Simulation summary

HSE06 predicts that a neutral Mo-on-Nb antisite (site 1 of 4) in Nb7Mo (P4/mmm) (32-atom cell) has a density of states within about 0.4 eV of the Fermi level of 1.050 states/eV per atom.
HSE06 predicts that the (100) face of Na₂CdSiSe₄ (I4̄) (6.7 Å slab) has a theoretical smallest direct gap of 2.950 eV.